Calculated properties

According to HSE06 ΔSCF on r2SCAN geometries, a zirconium vacancy defect adjacent to an oxygen vacancy defect in monoclinic zirconium dioxide (charge -2, on the O site with 3 Zr at 2.05 to 2.16 Å, atom: Zr with 6 O at 1.93 to 2.27 Å, 2.3 Å from the defect) (remark: such values missed their lab check, which had only other elements) has an E$_{B}$(Zr 3d) − E$_{B}$(Zr 3d, perfect crystal) of -0.45 eV.